First-principles data

Crystal	Symmetry	Theory	Result
MgCu4ZnGa2	P4/mmm	r2SCAN meta-GGA	absolute value of eQV_zz/h at the copper nucleus 0.393 MHz; Cu NQR frequency ν_NQR (highest line) 0.206 MHz; principal EFG component Vzz at the Zn site 0.79 ×10²¹ V/m²; asymmetry parameter of the electric field gradient at Zn 0.00; absolute value of eQV_zz/h at the zinc nucleus 2.32 MHz; Zn NQR frequency ν_NQR (highest line) 0.696 MHz
cubic K₂Pb₂S₃	I2₁3	r2SCAN+rVV10	energy separation ΔE to the next valence band 0.19 eV
rhombohedral BaPt₉Y₂	R3̄m	r2SCAN meta-GGA	mean atoms-in-molecules (AIM) basin volume for Ba 21.7 Å^3; mean atoms-in-molecules (AIM) basin volume for Y 14.6 Å^3; mean atoms-in-molecules (AIM) basin volume for Pt 19.6 Å^3
orthorhombic NiRhS₄V	Imma	HSE06 hybrid DFT	calculated min. direct gap 0.67 eV